Simulation summary

detailed balance with unit sticking on RPBE//rev-vdW-DF2 predicts that the MoO2Br2 adsorbate on the Si termination of hexagonal MoSi2(10-11) (remark: the same calculation in rev-vdW-DF2 missed its lab check on binding energies) has a log10 of the thermal desorption rate constant k_des in s⁻¹ at 200 °C of 2.1, a log10 of the thermal desorption rate constant k_des in s⁻¹ at 300 °C of 4.9 and a log10 of the thermal desorption rate constant k_des in s⁻¹ at 400 °C of 6.8.